{"compound": "monoclinic LiCuFeNbO5", "space_group": "C2, no. 5", "method": "r²SCAN", "elastic shear modulus [GPa]": 33, "Young's modulus [GPa]": 92}
{"compound": "trigonal PbSnMoO6", "space_group": "P3, no. 143", "method": "r²SCAN", "K0 [GPa]": 67}
{"compound": "tetragonal NaAlBi2", "space_group": "P-42_1m, no. 113", "system": "spin polarization neglected", "method": "r2SCAN+rVV10", "formation energy per atom [eV/atom]": -0.10}
{"compound": "InAl4N5", "space_group": "P21", "method": "HSE06", "net spin moment [μB per atom]": 0.00}
{"compound": "tetragonal RbBa5Nb2Te10", "space_group": "I422, no. 97", "system": "double counting: fixed, bands: pbesol, kelvin: 600", "method": "PBEsol+DMFT at 600 K with a fixed double counting, paramagnetic", "DMFT gap in the paramagnetic phase [eV]": 0.0, "DMFT quasiparticle mass enhancement m*/mb": 1.27, "DMFT Sommerfeld coefficient per mole of formula units [mJ/(mol K²)]": 40.8, "largest long-time local moment (z component, paramagnetic DMFT) [μ_B]": 0.44, "largest equal-time local moment ⟨m_z²⟩^(1/2) from dynamical mean-field theory (DMFT) [μ_B]": 1.77}
{"compound": "cubic Cs16Ni7MnF48", "space_group": "Fm-3m, no. 225", "method": "r2SCAN+U", "theoretical density [g/cc]": 4.12, "signed distance to the hull of all other phases (positive above) [meV atom⁻¹]": 0}
{"compound": "orthorhombic NiRuSbO6(010) surface", "space_group": "Cmmm, no. 65", "method": "r2SCAN+U", "surface energy [J/m2]": 1.07}
{"compound": "monoclinic FeMoF6", "space_group": "C2/m, no. 12", "method": "r2SCAN+U", "theoretical density [g/cc]": 3.49, "signed distance to the hull of all other phases (positive above) [meV atom⁻¹]": 35}
{"compound": "rhombohedral Nb2Se5", "space_group": "R-3m, no. 166", "method": "r2SCAN+rVV10", "formation energy per atom [eV/atom]": -0.65}
{"compound": "rhombohedral YGa4N5", "space_group": "R3m, no. 160", "method": "r²SCAN", "theoretical density [g/cc]": 5.97, "signed distance to the hull of all other phases (positive above) [meV atom⁻¹]": 152, "crystal binding energy relative to isolated atoms [eV/atom]": 4.70}
{"compound": "BaAl2S4", "space_group": "I422", "method": "r²SCAN", "K0 [GPa]": 36}
{"compound": "orthorhombic Al4Ge3", "space_group": "Amm2, no. 38", "method": "r²SCAN", "average volume per atom [Å3/atom]": 19.4}
{"compound": "tetragonal MgBeO2", "space_group": "P4_12_12, no. 92", "method": "r²SCAN", "net spin moment [μB per atom]": 0.00}
{"compound": "VReOsGe", "space_group": "F-43m", "method": "r²SCAN", "elastic shear modulus [GPa]": 114, "Young's modulus [GPa]": 304}
{"compound": "monoclinic Mg3Co4Ge3", "space_group": "P2_1/m, no. 11", "method": "r²SCAN", "remark": "the magnetic order is undecided", "maximum magnetic moment on an individual atom [μ_B]": 1.86, "μ0M [T]": 0.16, "absolute spin polarisation at the Fermi level [%]": 7}
{"compound": "Li3In3Sn5", "space_group": "P-42m", "system": "(201) surface", "method": "r2SCAN+rVV10", "remark": "perhaps lowered by a distortion", "surface energy [J/m2]": 0.71}
{"compound": "SiSe", "space_group": "C2/m", "method": "r2SCAN+rVV10", "theoretical density [g/cc]": 3.37, "signed distance to the hull of all other phases (positive above) [meV atom⁻¹]": 41, "crystal binding energy relative to isolated atoms [eV/atom]": 4.10}
{"compound": "triclinic Te8O17F15", "space_group": "P1, no. 1", "method": "HSE06", "net spin moment [μB per atom]": 0.00}
{"compound": "hexagonal Mn3C6N8S3(0001) surface", "space_group": "P-6, no. 174", "method": "r2SCAN+rVV10", "surface energy [J/m2]": 0.03}
{"compound": "SrFeMoO4", "space_group": "Pmc21", "method": "r2SCAN+U", "calculated smallest direct gap [eV]": 0.85}
{"compound": "Ta2Ni8Cu2Zn5Al3", "space_group": "R3m", "method": "PBEsol", "formation energy per atom [eV/atom]": -0.34}
{"compound": "rhombohedral Cr2NiIn", "space_group": "R-3m, no. 166", "method": "r²SCAN", "maximum magnetic moment on an individual atom [μ_B]": 2.75, "μ0M [T]": 0.00, "absolute spin polarisation at the Fermi level [%]": 0.00}
{"compound": "rhombohedral Ba4TiIr2O12", "space_group": "R-3m, no. 166", "method": "PBE0", "remark": "the magnetic order is undecided", "maximum magnetic moment on an individual atom [μ_B]": 1.05, "μ0M [T]": 0.00, "energy by which FM order is favored over the best competing order [meV per magnetic atom]": -40}
{"compound": "tetragonal PrCoH", "space_group": "I4_1/amd, no. 141", "method": "r²SCAN", "remark": "4f moments left out", "net spin moment [μB per atom]": 0.41}